Computed values

r2SCAN+rVV10 with HSE06 band edges gives Ta_{i} in arsenic selenide (As2Se3) in C2/m (remark: a lower state may be missing; a further charge may be stable; this method missed its lab check) a lower limit of the stable charge states of -1 e.
HSE06 on r2SCAN geometries predicts that an O atom (bonded to 1 Ga and 2 Zn; 3.57 Å from the defect) at interstitial H (charge -1; as a hydroxyl; nearest metals Ga at 2.3 Å, Zn at 2.4 Å, Ga at 2.7 Å, Ga at 2.8 Å and Zn at 2.9 Å) in amorphous Ga-Zn oxide (Ga:Zn = 1:2) (remark: such values missed their lab check; a learned potential made the glass; metals trap two of the electrons, and in HSE06 such forms are almost never as stable as charge +1) has a C_Q(¹⁷O) of 4.58 MHz.
transition-state theory on rev-vdW-DF2//r2SCAN+rVV10 predicts that GaCl3 adsorbed on a-SiO2 with a surface OH coverage of 4.1 per nm² (1.45 nm² cell) (remark: not checked against measurements; one patch of a glass that a learned potential made; the slab has a lower form) has an Arrhenius desorption activation energy of the intact molecule at 250 °C of 1.05 eV, a log10 of the rate constant for non-dissociative desorption in s⁻¹ at 150 °C of 4.4, a log10 of the rate constant for non-dissociative desorption in s⁻¹ at 250 °C of 6.8, a log10 of the rate constant for non-dissociative desorption in s⁻¹ at 350 °C of 8.4 and a log10 of the rate constant for non-dissociative desorption in s⁻¹ at 450 °C of 9.6.
ωB97M-V/SMD//B3LYP-D4 predicts that the first transition state in the aqueous cleavage of the Ti-N bond of Ti(OH)3-NHTi(OH)3 (a cluster model of the oxidised surface of a nitride of Ti) by two HF (3 further explicit waters, etchant at 1 mol/L, its parts already together, a path on which the metal first binds the new group; at this point: Ti-F forms and H transfer) has a bond order (Wiberg) of the Ti–N linkage to the departing fragment of 0.48, an intrinsic atomic orbital (IAO) charge on the Ti center of 1.41 e, an IAO partial charge of the leaving nitrogen atom of -0.93 e and a Wiberg index of the developing Ti···F bond of 0.04.
LAK on r2SCAN geometries predicts that an O atom (neighbours Zn at 1.93 Å (which has 5 O), Zn at 1.94 Å (3 O), Zn at 2.03 Å (5 O), In at 2.17 Å (6 O); 3.0 Å from the defect) at an O vacancy holding one H (charge -1; as H on metal; the missing O was bonded to 4 Zn; nearest metals Zn at 1.8 Å, Zn at 1.9 Å, Zn at 2.4 Å, Zn at 2.6 Å and Zn at 3.2 Å) in a-In-Zn-O (cation ratio In:Zn = 1:5) (remark: such values missed their lab check; a learned potential made the glass; it may ionize in a larger cell; metals trap two of the electrons, and in HSE06 such forms are almost never as stable as charge +1) has a C_Q(¹⁷O) of -1.71 MHz and an electric-field-gradient (EFG) asymmetry η of 0.73.
ωB97M-V/SMD//B3LYP-D4 predicts that the aqueous cleavage of the Si-O bond of Si(OH)3-OH by HF (3 further explicit waters, etchant at 1 mol/L, an alternative to the lowest path found, associative path) (remark: this method missed its lab check) has an overall free-energy barrier ΔG‡ (25 °C, largest climb from the reactants or any earlier minimum) of 65.9 kJ mol⁻¹.
RPBE on rescaled rev-vdW-DF2 geometries gives Al in place of one Nb atom 4.1 Å below the Si-terminated NbSi2(10-12) surface (remark: the same calculation in rev-vdW-DF2 missed its lab check on pure metals) an Al_Nb defect formation energy with chemical potentials from solid Al and solid Nb of 3.01 eV.
r2SCAN+rVV10 gives EtOH adsorbed on fluorinated bixbyite In2O3(111), with 3.4 bridging F per nm² (coverage 0.56 per nm², intact) a surface deformation energy of 0.20 eV, an adsorbate preparation energy of 0.07 eV, an interaction energy of the deformed adsorbate and surface of -1.70 eV and a ΔEc,nl on adsorption (nonlocal dispersion term) of -0.26 eV.
transition-state theory on rev-vdW-DF2//r2SCAN+rVV10 predicts that the reaction Cl* + SiH3* → SiH3Cl (ligand's removal by a reducing agent's fragment; following SiH3Cl → SiH3* + Cl*; the grafted Si is bonded to three Ru of the surface) on unpassivated Ru(0001) surface (1.01 nm² cell) (remark: not checked against measurements; other bonds change too; the products lie above the transition state) has a log10(k/s⁻¹) from the start of the reaction path at 100 °C of 2.3, a log10(k/s⁻¹) from the start of the reaction path at 200 °C of 4.7, a log10(k/s⁻¹) from the start of the reaction path at 300 °C of 6.2 and a log10(k/s⁻¹) from the start of the reaction path at 400 °C of 7.2.
optB88-vdW//rev-vdW-DF2 predicts that Si-terminated hexagonal MoSi2(10-11) with adsorbed SiCl2 (remark: the same calculation in rev-vdW-DF2 missed its lab check on binding energies; some starts fell apart, so it may be short-lived) has a Gibbs free energy change on adsorption (harmonic) at 200 °C and 10 Pa of -1.05 eV, a Gibbs free energy change on adsorption (harmonic) at 300 °C and 10 Pa of -0.79 eV and a Gibbs free energy change on adsorption (harmonic) at 400 °C and 10 Pa of -0.53 eV.
RPBE predicts that atomic O adsorbed on bare Cu(110) (coverage 0.93 per nm²) (remark: the same calculation in r2SCAN+rVV10 missed its lab check) has a ΔE_ads (negative means binding) of -4.06 eV and a binding energy relative to ½ O2 (negative = more stable than ½ O2) of -1.16 eV.
r2SCAN+rVV10 gives a freestanding (010)-oriented monoclinic Hf0.5Zr0.5O2 (P21/c) thin film with a thickness of 6 cation layers (Hf and Zr in alternate planes, with 2 NH3 taken up on each face per 27 Å² cell) (remark: not checked against measurements; sensitive to the arrangement of H) a mean metal–ligand bond distance ⟨d⟩ in metal layer 1 numbered from the termination with the higher vacuum level of 2.148 Å, a mean metal–ligand bond distance ⟨d⟩ in metal layer 2 numbered from the termination with the higher vacuum level of 2.135 Å, a mean metal–ligand bond distance ⟨d⟩ in metal layer 3 numbered from the termination with the higher vacuum level of 2.136 Å, a mean metal–ligand bond distance ⟨d⟩ in metal layer 4 numbered from the termination with the higher vacuum level of 2.135 Å, a mean metal–ligand bond distance ⟨d⟩ in metal layer 5 numbered from the termination with the higher vacuum level of 2.136 Å and a mean metal–ligand bond distance ⟨d⟩ in metal layer 6 numbered from the termination with the higher vacuum level of 2.148 Å.